Simulation summary

crystal & case & functional & remark & segregation energy from the film's middle (negative if favorable) [eV per Ga] \\
\hline
substrate-free Hf0.5Zr0.5O2 film 6 cation layers thick, cut parallel to the (001) plane of the monoclinic P21/c crystal & Hf/Zr alternating planes, 2×1 cell, bare surfaces, 2 Ga_Hf and 1 V_O per 53 Å² cell, dopants in the surface cation layer of the face whose vacuum level was lower before doping & r2SCAN+rVV10 & this method missed its lab check; the doped film is only metastable with the dopants in the middle & -1.006 \\
free-standing (100) slab of polar orthorhombic (Pca21) ZrO2 with 6 cation layers & Ga-doped in the outermost cation plane, 2 Zr replaced and 1 O removed per 1×2 cell of 51 Å², no adsorbates, polar axis c & r2SCAN on r2SCAN+rVV10 geometries & the same calculation in r2SCAN+rVV10 missed its lab check; the doped film is only metastable; the doped film is only metastable with the dopants in the middle & -1.105 \\